* thorium mononitride (111) (Fm-3m) on arsenic pentoxide (101) (P2_12_12_1): r²SCAN+rVV10 with HSE06 band edges (remark: this method failed a lab check: a barrier's change between two metals on one substrate) electron barrier -0.14 eV, hole barrier 3.93 eV
* copper indium telluride (001) (I-42d)/magnesium selenide (100) (Fm-3m) interface: r²SCAN+rVV10 work of separation 0.28 J/m², shortest distance across 2.98 Å, interface dipole 0.34 eV
* magnesium diboride (0001) (P6/mmm)/manganese(II) fluoride (100) (P4_2/mnm) interface: r²SCAN+rVV10 shortest distance across 1.95 Å, interface dipole 0.72 eV
* zirconium nitride (100) (Fm-3m)/Hf3Si2(100) (P4/mbm) interface: r²SCAN+rVV10 work of separation 2.69 J/m², shortest distance across 2.23 Å, contact potential -1.31 eV
* Er5Si3 on Si(001), with segregated Cl: r2SCAN interface energy -0.05 J/m²
* Tc on amorphous HfO2: r2SCAN (remark: a learned potential made the glass; this method failed a lab check: effective work function on HfO₂) effective work function 4.044 eV
* copper(110) contact to tin selenide monolayer: r²SCAN+rVV10 (remark: the sheet didn't stay whole) unrelaxed work of separation 1.475 J/m², spacing 1.955 Å, work function of the contact 4.464 eV, change of vacuum level on adding the sheet -0.434 eV
* In(101) on ThO2(110) (fluorite structure): r²SCAN+rVV10 with HSE06 band edges electron barrier 2.17 eV
* Fm-3m NaI(110) on Pnma Ca2Sn(100): r²SCAN+rVV10 with HSE06 band edges valence offset (film less substrate) -3.27 eV, conduction offset (film less substrate) 0.82 eV
* LiZn(100) (Fd-3m)/Cu2ZnSiTe4(001) (I-42m) interface: r²SCAN+rVV10 (remark: this method failed a lab check: work of separation) work of separation 1.00 J/m²
* Ti2AlN(10-10) (P6_3/mmc)/nickel monosilicide (001) (Pnma) interface: r²SCAN+rVV10 work of separation 2.48 J/m², shortest distance across 1.86 Å, contact potential -0.61 eV
* amorphous Si0.6Nb0.4O2.2 on GaN: r²SCAN with hybrid band edges (remark: a learned potential made the glass) hole barrier 1.855 eV
* iridium(111) on an indium oxide (110) (bixbyite structure) substrate: r²SCAN+rVV10 spacing 1.77 Å
* ScPt(111) (Pm-3m)/Pt3Te4(0001) (R-3m) interface: r²SCAN+rVV10 work of separation 1.63 J/m², shortest distance across 2.74 Å, contact potential -2.00 eV
* MgB9N(10-11) (R-3m)/hafnium trisulfide (001) (P2_1/m) interface: r²SCAN+rVV10 work of separation 1.38 J/m², shortest distance across 1.89 Å, interface dipole -0.22 eV
* film of ScNiSi on aluminum nitride (000-1): r2SCAN interface energy 1.87 J/m²
* ditantalum nitride (10-10) (P-31m)/Ga7Te10(01-12) (R32) interface: r²SCAN+rVV10 (remark: this method failed a lab check: work of separation) work of separation 2.24 J/m²
* YMg(110) (Pm-3m) on NiSi3P4(102) (I-42m): r²SCAN+rVV10 with HSE06 band edges (remark: this method failed a lab check: a barrier's change between two metals on one substrate) electron barrier 0.39 eV, hole barrier 0.52 eV
* vanadium diboride (10-11) (P6/mmm)/chromium monoboride (111) (Cmcm) interface: r²SCAN+rVV10 work of separation 3.71 J/m², shortest distance across 1.76 Å, contact potential -0.41 eV
* amorphous Al0.7Nb0.3O1.8/gallium nitride stack: dielectric-dependent PBE0 (remark: a learned potential made the glass) calculated insulator gap 5.992 eV
* magnesium(0001) (P6_3/mmc) on boron arsenide (110) (F-43m): r²SCAN+rVV10 with HSE06 band edges (remark: this method failed a lab check: a barrier's change between two metals on one substrate) electron barrier 1.27 eV, hole barrier 0.49 eV
* VGe2 on SiGe(110): r²SCAN with HSE06 band edges electron barrier 0.73 eV, hole barrier 0.31 eV
* film of titanium silicon carbide on AlGaN2(000-1): r2SCAN interface energy -1.23 J/m²
* silver(111) on an yttrium disilicate (110) (thortveitite type) substrate: r²SCAN+rVV10 spacing 2.39 Å
* film of α-FeSi2 on zinc oxide (10-10): r2SCAN interface energy -0.45 J/m²
* I4/mmm MoSi2(101) on R-3c Ba3W2O9(11-20): r²SCAN+rVV10 shortest distance across 1.66 Å, interface dipole 3.07 eV
* tungsten(110) (Im-3m)/ScPtSb(110) (F-43m) interface: r²SCAN+rVV10 (remark: this method failed a lab check: work of separation) work of separation 3.80 J/m²
* magnesium(10-10) (P6_3/mmc) on AgCd2GaS4(010) (Pmn2_1): r²SCAN+rVV10 with HSE06 band edges (remark: this method failed a lab check: a barrier's change between two metals on one substrate) electron barrier 0.43 eV, hole barrier 1.80 eV
* tungsten disilicide (001) (I4/mmm)/strontium metaantimonate (10-12) (P-31m) interface: r²SCAN+rVV10 (remark: this method failed a lab check: work of separation) work of separation 2.00 J/m²
* strontium disulfide (112) (I4/mcm) deposited on Ba2BiSbO6(11-20) (R-3): r²SCAN+rVV10 with HSE06 band edges valence offset (film less substrate) 1.28 eV, conduction offset (film less substrate) 0.95 eV
* calcium dialuminate (100) (C2/c) deposited on InGaP2(001) (P-4m2) [zincblende (100)]: r²SCAN+rVV10 with HSE06 band edges valence offset (film less substrate) -3.04 eV, conduction offset (film less substrate) 1.06 eV
* amorphous Zr0.6Ta0.4O2.2/gallium phosphide stack: r2SCAN (remark: a learned potential made the glass; this method failed its lab check) insulator density 6.097 g/cm³, insulator's optical permittivity 4.300